Computed values

Ti2Ni2Zn3 (R-3m), (0001) surface, 12.4 Å film; MACE-MPA-0 (machine-learned potential); surface energy per unit area 1.07 J m⁻²
hexagonal P1 Rb1 Zn1(11-20) (P-6m2), 8.1 Å thick film; SG4 (remark: doubtful: it includes the strain energy of another functional's geometry); surface energy per unit area 0.43 J m⁻²
monoclinic Pb4 S1 Sn1 Te4(010) (Cm), 4.6 Å thick film; PBEsol; surface energy per unit area 0.25 J m⁻²
tetragonal Br4 Cs2 I2 Sn1(100) (I4/mmm), 7.9 Å thick film; PBEsol; surface energy per unit area 0.08 J m⁻²
orthorhombic Al1 Co1 Ti1(001) (Cmcm), 4.0 Å thick film; HSE12s (remark: doubtful: it includes the strain energy of another functional's geometry); surface energy per unit area 2.41 J m⁻²
orthorhombic Mo1 V11(001) (Immm), 19.0 Å thick film; HSE06 (remark: doubtful: it includes the strain energy of another functional's geometry); surface energy per unit area 2.78 J m⁻²
tetragonal lithia (Li2O) (P42/mnm), (001) facet, 13.8 Å thick film; HSE06; surface energy per unit area 1.24 J m⁻²
cubic Pd1 Si1 Sr1(001) (P213), 13.0 Å thick film; HSE06 (remark: doubtful: it includes the strain energy of another functional's geometry); surface energy per unit area 1.10 J m⁻²
orthorhombic Pt5 Rh6 Ta1(010) (Cmmm), 17.4 Å thick film; HSE06 (remark: doubtful: it includes the strain energy of another functional's geometry); surface energy per unit area 2.17 J m⁻²
monoclinic Ag1 In1 Ti1(100) (C2/m), 14.3 Å thick film; HSE12 (remark: doubtful: it includes the strain energy of another functional's geometry); surface energy per unit area 1.08 J m⁻²
μ-phase Ta6Ni7(10-11), 12.3 Å thick film; LDA (remark: doubtful: it includes the strain energy of another functional's geometry); surface energy per unit area 3.48 J m⁻²
orthorhombic As1 Rh1 Sc1(001) (Pnma), 15.0 Å thick film; PET-MAD-S 1.6 (machine-learned potential); surface energy per unit area 1.84 J m⁻²
Rb2AgNbS4 (Fddd), (010) surface, 16.9 Å film; rev-vdW-DF2 (remark: doubtful: it includes the strain energy of another functional's geometry); surface energy per unit area 0.30 J m⁻²
tetragonal Mg2 Nb1 Pd3(110) (P4/mmm), 10.3 Å thick film; HSE06 (remark: doubtful: it includes the strain energy of another functional's geometry); surface energy per unit area 1.44 J m⁻²
tetragonal Br2 Li1 Rb1(100) (P4/nmm), 10.0 Å thick film; r²SCAN; surface energy per unit area 0.17 J m⁻²
VNiGa (I4mm), (110) surface, 11.3 Å film; r²SCAN; surface energy per unit area 1.96 J m⁻²
tetragonal Au1 Ga3 Sc4(110) (P4/mmm), 9.4 Å thick film; r²SCAN+D3(BJ)-ATM (remark: doubtful: it includes the strain energy of another functional's geometry); surface energy per unit area 1.40 J m⁻²
hexagonal C1 Mo2 Si1(11-20) (P-6m2), 5.9 Å thick film; PBEsol; surface energy per unit area 2.64 J m⁻²
α-TiAu(100), 6.6 Å thick film; HSE06 (remark: doubtful: it includes the strain energy of another functional's geometry); surface energy per unit area 2.02 J m⁻²
monoclinic Fe2 Mn5(110) (C2/c), 7.9 Å thick film; PBEsol (remark: doubtful); surface energy per unit area 3.53 J m⁻²
hexagonal As1 Au2 P1 Sr2(11-20) (P-6m2), 6.6 Å thick film; HSE06 (remark: doubtful: it includes the strain energy of another functional's geometry); surface energy per unit area 0.81 J m⁻²
monoclinic Cs2 S1 Te2 Zn2(110) (C2/m), 8.2 Å thick film; HSEsol (remark: doubtful: it includes the strain energy of another functional's geometry); surface energy per unit area 0.21 J m⁻²
La2ScAg (P4mm), (110) surface, 5.0 Å film; r²SCAN+SOC (remark: doubtful: it includes the strain energy of another functional's geometry); surface energy per unit area 0.80 J m⁻²
Y6GaSn2 (P-62m), (10-10) surface, 21.3 Å film; HSE06 (remark: doubtful: it includes the strain energy of another functional's geometry); surface energy per unit area 1.02 J m⁻²
monoclinic Au2 Ga4 Sr3(010) (C2/m), 4.5 Å thick film; PBEsol; surface energy per unit area 0.88 J m⁻²
MgHgS2 (R-3m), (11-20) surface, 5.9 Å film; PBEsol; surface energy per unit area 0.37 J m⁻²
hexagonal As2 Rh1 Sc6(10-10) (P-62m), 12.7 Å thick film; r²SCAN; surface energy per unit area 0.92 J m⁻²
tetragonal Ca1 Ga3 Ir1(100) (I4mm), 8.4 Å thick film; r²SCAN+SOC (remark: doubtful: it includes the strain energy of another functional's geometry); surface energy per unit area 0.99 J m⁻²
Co2N (P-31m), (11-20) surface, 4.6 Å film; PBEsol; surface energy per unit area 2.15 J m⁻²
IrAl3 (Cmcm), (001) surface, 8.4 Å film; MS-B86bl (remark: doubtful: it includes the strain energy of another functional's geometry); surface energy per unit area 1.93 J m⁻²
Ru6Pt (R-3m), (10-11) surface, 9.3 Å film; HSE06 (remark: doubtful: it includes the strain energy of another functional's geometry); surface energy per unit area 3.00 J m⁻²
monoclinic Ag1 Ni1 Se3(010) (C2/m), 17.3 Å thick film; BEEF-vdW (remark: doubtful: it includes the strain energy of another functional's geometry); surface energy per unit area 0.70 J m⁻²